{"formula": "Ga6NP4As", "sg": "R3, no. 146", "xc": "PET-OMAD-S (machine-learned potential)", "bulk modulus [GPa]": 85}
{"formula": "Ba2YbBiO6", "sg": "R-3, no. 148", "case": "V_{O}⁰ center, vs. pure elements, 30 atoms/cell", "xc": "r²SCAN+rVV10", "remark": "doubtful: it includes the strain energy of another functional's geometry", "formation enthalpy [eV]": 2.57}
{"formula": "InBP2", "sg": "R3m", "xc": "r2SCAN", "cell length a [angstrom]": 3.674, "unit cell dimension c [angstrom]": 37.52}
{"formula": "VRu3(111) surface", "sg": "Pm-3m, no. 221", "case": "slab thickness = 10.8 Å", "xc": "rMS-RPBEl", "computed energy gap [eV]": 0.00}